Calculated properties

a single Ru adatom on two layers of pseudomorphic Pt on Ru(0001) | PBEsol (remark: not checked against measurements; the adatom is metastable, as it's lower once it enters or rearranges the surface; the added element's arrangement is assumed) | hopping diffusion barrier in the easiest direction 0.186 eV
low-density a-InGaZnO4 (ρ = 5.24 g/cm³), In atom (with a share of the trapped electrons; neighbours O at 2.10, 2.12, 2.16 and 2.27 Å; nearest metal In at 2.67 Å; 4.92 Å from the defect) at interstitial H (charge -1; as a hydroxyl; nearest metals Ga at 2.6 Å, In at 2.7 Å, In at 2.7 Å, In at 2.9 Å and Zn at 3.0 Å) | r2SCAN (remark: not checked against measurements; a learned potential made the glass; metals trap two of the electrons, and in HSE06 such forms are almost never as stable as charge +1; includes a lasting rearrangement of the glass; without the cell's charged background, about 0.2 eV higher per unit of positive charge; with the core hole its sign may differ) | initial-state In 1s binding-energy shift (relative to its element's mean in the defect-free film) -0.12 eV | initial-state In 1s binding-energy shift (relative to the same atom without the defect) 0.35 eV
(101) surface of α-cristobalite SiO2 with a single-silanol density of 4.9 nm⁻², surface O atom (bonded to Si, and to Hf of the adsorbate; level with the adsorbate-free surface's top heavy atom; one of 2 alike) beside the adsorbed product of the step O-H* + O-HfCl3* → (O)2HfCl2* + HCl (earlier: HfCl4 binds at O-H and loses Cl as HCl), 0.61 nm⁻² coverage | r²SCAN on r²SCAN+rVV10 geometries (remark: the product may have lower forms) | Bader charge of O (ground state) -1.42 e | Bader charge of O (with the core hole, counting its charge) -0.81 e | range of the initial-state O 1s shifts over the like atoms (highest less lowest) 0.05 eV
hydroxylated (-111)-oriented monoclinic HfO2 surface with 2.3 × 10¹⁴ terminal and 2.3 × 10¹⁴ bridging OH per cm², band of the Hf-O stretch of OH bonded to Hf (one mode per cell) at the reacting site before the step O-H* + MoO2Cl2 → O-MoO2Cl* + HCl, computational cell 1.3 nm² in area | rev-vdW-DF2 | mean length of the stretching bonds 2.050 Å
the reaction Al(CH3)I2* → Al(CH3)I* + I* on Mo(111) | r²SCAN+rVV10//rev-vdW-DF2 (remark: this method puts whole depositions too far uphill) | reaction energy (each species adsorbed separately) -0.65 eV
Si(100)-2×1:H, with a single H on every dimer atom, reaction Si-H* + MoCl5 → Si-MoCl4* + HCl at a full inhibitor layer of butylphosphonic acid (bound by BuPO3H2 + H* → PC4H10O3* + H2; 5.1 per nm²), less one molecule per cell,, 1.18 nm² of surface per supercell | HSE06-D3(BJ)//r²SCAN+rVV10 (remark: not checked against measurements; the separated products may be too high) | reaction energy (from the separated reactants to the separated products) 0.61 eV